Co₃Zr₂Si₄ (Cmce) was studied in r2SCAN+rVV10 (remark: doubtful: it includes the strain energy of another functional's geometry), where its E_form equals -0.76 eV per atom.
Within HSE12s, the Ni₂Nb₂GeSi(110) surface (Pmc2₁) (d_slab = 9.8 Å) is found to have a calculated energy band gap of 0.00 eV.
Within HSE, Zn substituting for Ni (4-fold site) in Ni5B3 (Fmmm) (1 in 20) is found to have a ΔE_sub of 0.93 eV.
Au6In3Sb2 (P21/c) was studied in PET-OMat-S (machine-learned potential) (remark: without LO-TO splitting), where its ω_max(Γ) equals 151 cm^-1.
In₆PAs₃Sb₂ (P4̄m2) was studied in HSEsol, where its calculated gap between the highest occupied and lowest unoccupied levels equals 0.112 eV.
Within r²SCAN, TaPd12Sn3 (P4/mmm) is found to have a D(E) averaged from about 0.4 eV below to about 0.4 eV above E_F of 0.279 states/eV per atom.
Within WC, the Al₅Zn₂Sr(010) surface (Immm) (d_slab = 18.3 Å) is found to have a D(E) averaged from about 0.2 eV below to about 0.2 eV above E_F of 0.364 states/eV per atom.
Within HSE03, Ag₂Au₃Pt₂ (C2/m) is found to have a calculated energy band gap of 0.00 eV.
BaSrIn4P4 (P2/m) was studied in r2SCAN+D3(BJ), where its m_h* (harmonic average over directions) equals 0.124 m_e.
the TiPrGe(100) surface (P4/nmm) (d_slab = 8.0 Å) was studied in SevenNet-l3i5 (machine-learned potential), where its surface energy per unit area equals 1.08 J m⁻².
Within GGA-PBEsol, the Al₂Fe₃(100) surface (Fdd2) (d_slab = 4.3 Å) (remark: doubtful: the cell's symmetry or starting geometry may have kept it from a lower structure) is found to have a total magnetic moment per atom of 1.30 μB/atom.
Within HSE, BiSrO₃ (R3̄) is found to have a calculated E_g^dir of 2.306 eV.